At the HSE06 hybrid DFT level, a neutral V_Au center (site 2 of 5) in Au7AgIn6Sn2 (space group Pmm2) (32-atom cell, chemical potentials of the pure elements) (remark: doubtful: it includes the strain energy of another functional's geometry) shows an E_form of 0.54 eV.
According to SevenNet-l3i5 (machine-learned potential), a neutral Cs vacancy in CsH (space group P63/mmc) (36-atom cell, Cs-rich) has an E_form of 1.09 eV.
According to r²SCAN+D3(BJ), a neutral Ga_i center in InGa5P4As2 (space group C222) (24-atom cell, chemical potentials of the pure elements) has an E_form of 3.87 eV.
At the r2SCAN meta-GGA level, a neutral Pt_Ga center in VPtGa (space group I4mm) (27-atom cell, chemical potentials of the pure elements) shows an E_form of -0.62 eV.
At the PET-OMAD-S (machine-learned potential) level, a neutral V_Ru center (site 2 of 3) in Ti2Ru3Ir3Al4 (space group Imm2) (24-atom cell, chemical potentials of the pure elements) shows an E_form of 2.21 eV.
According to r2SCAN meta-GGA, a neutral V_Si center (site 1 of 7) in SiGe (space group P1) (supercell size: 28 atoms, chemical potential limit: Ge-rich) (remark: doubtful: a label or description may not fit the structure that was computed) has an E_form of 3.16 eV.
According to r²SCAN+D3(BJ)-ATM, a neutral V_Se center in a sheet of ScSeCl (36-atom cell, chemical potentials of the pure elements) (remark: doubtful: it includes the strain energy of another functional's geometry) has an E_form of 4.31 eV.
According to r²SCAN+rVV10, a neutral Ti_Cr center (next to 3 C and 3 N) in Ti4Cr2C3N3 (space group P3m1) (48-atom cell, chemical potentials of the pure elements) has an E_form of -2.25 eV.
According to HSE06 hybrid DFT, a neutral Ge interstitial in SnGe13 (space group Imm2) (28-atom cell, Sn-rich) (remark: doubtful: it includes the strain energy of another functional's geometry) has an E_form of 4.10 eV.
According to r2SCAN meta-GGA, a neutral Se vacancy (site 3 of 6) in NbMo3Se6Te2 (space group P3m1) (36-atom cell, from the pure elements) (remark: doubtful: it includes the strain energy of another functional's geometry) has an E_form of 3.07 eV.
At the r²SCAN+D3(BJ)-ATM+SOC level, a neutral Ga_Ti center in TiGa6 (space group P6_3/mmc) (supercell size: 28 atoms, chemical potential limit: Ga-rich) shows an E_form of 1.56 eV.
At the DFT-LDA level, a neutral Pd_Pt center in Sc5PtPd2 (space group Fmmm) (32-atom cell, chemical potentials of the pure elements) (remark: doubtful: it includes the strain energy of another functional's geometry) shows an E_form of 0.92 eV.